crystal & space group & case & theory & remark & result \\
\hline
bare copper(111) & - & reaction Hf(NMe2)4 → C8H23HfN4* + H* (by C-H scission; Hf(NMe2)4 = tetrakis(dimethylamido)hafnium) at a full inhibitor layer of iodoethane (bound by EtI → C2H5* + I*; 2.7 per nm²), 1.48 nm² surface unit cell & optB88-vdW//r²SCAN+rVV10 & not checked against measurements; the inhibitors move aside, over an unknown barrier & ETS relative to the separated reactants 0.02 eV; Ea from the adsorbed state 0.90 eV \\
AlH3 adsorbed on Ru(0001) & - & - & rev-vdW-DF2 & this method missed its lab check & chemisorption or physisorption energy (negative if bound) -3.70 eV; formation energy with respect to solid Al and gas-phase H₂ -2.32 eV \\
amorphous InGaZnO4 of low density (5.53 g/cm³) & - & Zn atom (bonded to 5 O; 2.70 Å from the defect) at interstitial H (charge +1; as a hydroxyl; nearest metals Ga at 2.3 Å, Zn at 2.6 Å, Zn at 2.7 Å, Ga at 2.9 Å and In at 3.1 Å) & HSE06 on r²SCAN geometries & such values missed their lab check; a learned potential made the glass & ⁶⁷Zn NMR quadrupolar coupling parameter C_Q -29.2 MHz \\
Pd₃Ca₂Ge & R3̄m & r2SCAN-optimized geometry & r²SCAN + SOC & - & Sharvin conductance per unit area through the (0001) plane 0.453 ×10¹⁵ S/m²; Sharvin conductance per unit area through the (101̄0) plane 0.300 ×10¹⁵ S/m²; Sharvin conductance per unit area through the (112̄0) plane 0.302 ×10¹⁵ S/m²; Sharvin conductance per unit area through the (101̄1) plane 0.319 ×10¹⁵ S/m² \\
3R-MoS₂ & R3m & point defect Al_Mo & r²SCAN+rVV10 & this charge state isn't settled & nearest-neighbour distance dNN of Al (neighbour: S), charge 0 2.40 Å; off-center displacement of Al (charge state 0) 0.01 Å \\
the gas-phase dissociation InF2 → InF + F & - & - & ωB97M-V//ωB97X-D3(BJ) & not checked against measurements & bond cleavage energy at 0 K 2.55 eV \\
thermal ALD of Al3Ti on Al-terminated Al3Ti(110) from Ti(CH3)2Cp2, then Al(N(CH3)2)3, then H2 & - & doses: 10 Pa for 2 s then 100 Pa for 10 s then 100 Pa for 10 s, with 5 s purges & a mean-field microkinetic model on rev-vdW-DF2 (worse than guessing on published processes) & this model missed its lab check; the model has no sink for the precursor's carbon, so any that stays limits growth; saturation is unsure, as dense layers rebuild the surface; no growth of Al3Ti, with solid TiC favoured; that may be false, as this functional puts deposition too far uphill; not yet steady & net Al loading per cycle at T = 100 °C 0.00 atoms/nm²; net Ti loading per cycle at T = 100 °C 0.00 atoms/nm² \\
HfO₂ in the monoclinic P21/c phase & - & polar-phase (011) in-plane lattice, ε∥ = -1%, this phase in its lowest-energy epitaxial orientation & r²SCAN+rVV10 & - & mean BEC of Hf 5.17 e; mean BEC of O -2.58 e \\
bare alpha-Al₂O₃ (0001) & - & C atom (bonded to 3 H and N; C-N 1.47 Å; one of 5 alike) of intact adsorbed ZrCp(NMe2)3, adsorbed at an areal density of 0.73/nm² & HSE06 ΔSCF on r²SCAN+rVV10 geometries & its lab check passed, but had no case like this; partly dissociated, with a bond stretched by over 18%; at best metastable, as a reacted form is lower & C 1s core-level binding energy (CLBE, from the surface's pre-adsorption vacuum level, aligned to one measured peak) 290.46 eV \\
model native oxide of Mo: a-MoO₃, 4.1 OH nm⁻² & - & reaction [C4H9S]* + MoCl5 → Cl* + [C4H9S]MoCl4 at a full inhibitor layer of butanethiol (bound by BuSH + OH* → C4H9S* + H2O; 4.1 per nm²), 1.46 nm² surface unit cell & HSE06-D3(BJ)//r²SCAN+rVV10 & not checked against measurements; one patch of a glass that a learned potential made & ΔE_rxn (separated reactants → separated products) -0.12 eV \\
aqueous-phase deprotonation step [Sn(HO₂)(OH)₃(H₂O)₂] → [Sn(HO₂)(OH)₄(H₂O)]⁻ + H⁺ & - & ligand, in any protonation state: peroxide & ωB97M-V/C-PCM//B3LYP-D4 with no outer waters and a literature proton hydration energy & the same calculation in ωB97M-V/SMD missed its lab check & dissociation constant (pKa, 25 °C) 2.7 \\
indium-doped wurtzite AlN (16.7% of cation sites) & - & (0001) thin film under +1% biaxial strain, one quasirandom Al₄₀In₈N₄₈ supercell, monodomain state & DFT (LDA) & the same calculation in r2SCAN+rVV10 missed its lab check & effective piezoelectric coefficient d33,f of a clamped film along the film normal 4.97 pm/V \\
GaF3(01-12) at its sixfold site & - & reaction Ga* + 3 F* + 2 CH4(g) → Ga vacancy + GaF(CH3)2(g) + 2 HF(g) at a top Ga atom (originally bonded to 6 F), 2.01 nm² cell & rev-vdW-DF2//r²SCAN+rVV10 & r2SCAN+rVV10 missed its lab check on which materials etch & overall energy of reaction per atom etched 5.10 eV \\
amorphous SiO2 with 4.1 OH per nm² & - & W(CO)6 adsorbed on a full inhibitor layer of (dimethylamino)trimethylsilane (bound by SiMe3(NMe2) + H* → SiC3H9* + C2H7N; 2.8 per nm²), 1.45 nm² cell & transition-state theory on optB88-vdW//r²SCAN+rVV10 & not checked against measurements; one patch of a glass that a learned potential made; the slab has a lower form; with estimated vibrations & Arrhenius activation energy Ea,des for desorption of the intact molecule, T = 250 °C 0.62 eV; log10 of the molecular desorption rate constant in s⁻¹ at 150 °C 9.1; log10 of the molecular desorption rate constant in s⁻¹ at 250 °C 10.5; log10 of the molecular desorption rate constant in s⁻¹ at 350 °C 11.5 \\
aqueous [GaF₂(H₂O)₄]⁺ ion & - & octahedral, spin multiplicity 1 & ωB97M-V/SMD//B3LYP-D4 with no outer waters & - & Wiberg index W_Ga–F 0.53; Ga–OH₂ bond order (Wiberg) 0.35 \\
Si0.5Ge0.5(100)-(2×1), with one H on each dimer atom & - & etch step (*Ge)(*GeH)(*Si)Si(OH) + H2O(g) → (*Ge)(*Si)Si(OH)2 + *GeH2 (H2O breaking the Si-Ge dimer bond), at the Si that starts bonded to O at 1.66, Si at 2.36, Ge at 2.40 and Ge at 2.46 Å, whose 2.46 Å bond breaks, 1.22 nm² cell & RPBE//r²SCAN+rVV10 & not checked against measurements; one random arrangement of the alloy & E_ads of the reactant (negative if bound) -0.18 eV; E_rxn (product minus isolated reactants) -0.37 eV \\
potassium in place of an tantalum atom in amorphous Ta₄N₅ & - & mean value over the sites sampled & RPBE on r²SCAN geometries & not checked against measurements; a learned potential made the glass & ΔE_sub, reference: bulk K, bulk Ta 2.38 eV \\
P21/c monoclinic phase of ZrO₂ with Mg dopants at 3.12% of cation sites and charge-neutralizing O vacancies at 1.56% of sites & - & in-plane lattice fixed to the polar phase's (001) plane at 0% biaxial strain, most stable orientation of this phase, one Zr₃₁MgO₆₃ special quasirandom structure & DFT (PBEsol) & not checked against measurements & εr^S (static, mean) 20.1; strain-clamped static relative permittivity normal to the film, longest cell axis out of plane and unique twofold axis in plane 16.9; ⟨ε∞⟩ 5.24; lowest principal low-frequency permittivity at constant strain, electronic plus ionic 16.7; intermediate principal static dielectric constant (strain-clamped) 21.6; highest principal static k value at fixed strain 22.1 \\
amorphous oxide with a metal composition of In:Ga:Zn = 5:1:3 & - & O atom (of those within 4 Å) whose 1s level changes most at an O vacancy holding one H (charge +1) & LAK on r²SCAN geometries & such values missed their lab check; a learned potential made the glass; some sites aren't minima in HSE06; some sites include a lasting rearrangement of the glass & unsigned ¹⁷O QCC (C_Q), avg. of 12 sites 2.94 MHz; minimum magnitude of the ¹⁷O quadrupolar coupling constant C_Q over 12 sites 1.24 MHz; maximum magnitude of the ¹⁷O quadrupolar coupling constant C_Q over 12 sites 4.75 MHz; ¹⁷O C_Q magnitude std. dev. (1σ, 12 sites) 1.15 MHz; size of the quadrupole coupling C_Q of ¹⁷O (mean over the 3 sites where it's bonded to 2 In, 1 Ga and 1 Zn) 2.41 MHz; average magnitude of C_Q = e²qQ/h for ¹⁷O over the 3 sites with a bonding environment of 3 In and 1 Zn 1.86 MHz \\
second transition state in the aqueous cleavage of the Ge-H bond of GeF3-H by F⁻ & - & 3 further explicit waters, etchant at 1 mol/L, associative path; at this point: Ge-F forms, Ge-H breaks and 3 H transfers & B3LYP-D4/C-PCM & - & interatomic distance r(Ge-H) for the bond to the departing group 1.773 Å; magnitude of the imaginary vibrational frequency 552 cm⁻¹; d(Ge–F) of the forming bond 1.860 Å; bond angle between the attacking and departing groups 86 degrees \\
FSG (SiOF) with 7 at.% F (modeled as Si₃₆F₈O₆₈) & - & one He atom, passing through a ring of 7 Si and 7 O at one periodic cell's bottleneck, centred 2.1 Å from the nearest atom of the undisturbed structure, closest contact 2.37 Å between He of the gas and O of the glass & r²SCAN+rVV10 & not checked against measurements; the glass is a bond-switching model & permeation barrier (highest point on the lowest-barrier path through the glass, relative to the free gas) 0.17 eV; percolation barrier for diffusion through the glass, measured from the deepest site 0.22 eV; ΔE_ZPE for the barrier to permeation 0.04 eV \\
polar orthorhombic (Pca2_1) HfO₂, Y on 12.5% of cation sites, Ce on 6.25% of cation sites, compensating O vacancies on 3.12% of O sites & - & zero external stress, single Hf₂₆Y₄Ce₂O₆₂ SQS cell, concerted ferroelectric switching via tetragonal geometry & HSE06 on r²SCAN+rVV10 geometries & not checked against measurements; the polar phase is strongly distorted; the tetragonal structure is distorted; the reversed state isn't stable & Eb to reach the tetragonal phase 11.9 meV per formula unit \\
4H-SiC & - & point defect Ni_Si, h configuration on the Si sublattice, M(q = -1) = 3 μ_B, M(q = -2) = 2 μ_B & HISS & from an extrapolated curve; such barriers missed their lab check, and real ones can be far lower & classical electron capture barrier at charge -1 from the configuration coordinate diagram 0.69 eV \\
clean (111) surface of rhodium & - & N atom (bonded to 2 C and Sn, and to Rh of the surface; one of 2 alike) of intact adsorbed Sn(NMe2)4, adsorbed at an areal density of 1.01/nm² & r²SCAN ΔSCF on r²SCAN+rVV10 geometries & its lab check passed, but had no case like this; partly dissociated, with a bond stretched by over 18%; at best metastable, as a reacted form is lower & N 1s BE (vs. EF, one-point calibration to experiment) 397.56 eV \\
the reaction CH2C(O)CHC(CH)O* → CH2C(O)CHC(C)O* + H* on Mo(321) & - & - & harmonic transition-state theory on RPBE//rev-vdW-DF2 & - & lg(k_fwd/s⁻¹) at 200 °C 10.7; lg(k_fwd/s⁻¹) at 300 °C 11.2; lg(k_fwd/s⁻¹) at 400 °C 11.5; log10(k_rev/s⁻¹) at 300 °C, per site at unit coverages 4.6 \\
Ni-terminated δ-Ni₂Si(100) with Sb substituted for one first-layer Ni atom & - & crystal axes b, a, c in order of increasing length & rev-vdW-DF2 & this method missed its lab check on pure metals; the clean slab may be magnetic & E_sub (Sb from SbH₃(g) − 3/2 H₂(g), Ni to FM bulk Ni) -1.88 eV \\
wurtzite AlN & - & Hᵢ-B_Al, charge +1, atom: N with 1 H at 1.01 Å and 3 Al at 1.88 to 1.90 Å, 1.0 Å from the defect & HSE06 ΔSCF on r²SCAN geometries & such values missed their lab check & EB(N 1s) − EB(N 1s, perfect crystal) 1.28 eV \\
adsorption system of SiH₃Cl on hydroxylated TiO₂(001) (anatase), 4.7 terminal OH nm^-2 & - & intact molecule, surface coverage 0.78 nm^-2 & r²SCAN+rVV10 & not checked against measurements; partly dissociated, with a bond stretched by over 18%; the real surface's reconstruction is left out & E_slab+ads − E_slab − E_ads,free -0.72 eV \\
the reaction SiH2Cl2* → SiHCl2* + H* on Si-terminated C54-TiSi2(111) precovered with 8.8 Br per nm² & - & 1.36 nm² cell & harmonic transition-state theory on rev-vdW-DF2 & this method missed its lab check on clean surfaces' barriers; the surface itself rearranges; the layer rearranges into a lower form than its reference; the layer has a lower arrangement that the search missed; counts from the reactant's rearranged layer; the top may be too high, as its layer is in a higher form than the reactant's; the search may have missed a lower arrangement of the layer; may include a further rebuilding of the surface; the layer is metastable & lg(k_fwd/s⁻¹) at 200 °C -6.7; lg(k_fwd/s⁻¹) at 300 °C -3.5; lg(k_fwd/s⁻¹) at 400 °C -1.2 \\
AlMe2(OiPr) adsorbed on hydroxylated wurtzite ZnO(10-10), with 3.0 terminal OH, 3.0 bridging OH and 3.0 H2O per nm² & - & coverage 0.75 per nm², intact & r²SCAN+rVV10 & - & total Bader charge summed over the adsorbate atoms, net of nuclear charge 0.07 e; VL shift upon adsorption 0.49 eV \\
removal of one neutral iodine atom from IrI₄⁺ in vacuum to leave IrI₃⁺ & - & - & ωB97M-V//ωB97X-D3(BJ) & not checked against measurements; includes a large, rough spin-orbit shift; a ground state's spin is unsure & dissociation energy at 0 K 1.75 eV \\
amorphous oxide with a metal composition of In:Ga:Zn = 4:1:1 & - & O atom (bonded to 3 In; 2.35 Å from the defect) at an O vacancy holding two H (charge 0; as two H on metals; the missing O was bonded to 4 In; nearest metals In at 2.2 Å, In at 2.2 Å, In at 2.2 Å, In at 2.3 Å and In at 3.7 Å) & HSE06 on r²SCAN geometries & such values missed their lab check; a learned potential made the glass; includes a lasting rearrangement of the glass & ¹⁷O quadrupole coupling C_Q (eQV_zz/h) 6.47 MHz \\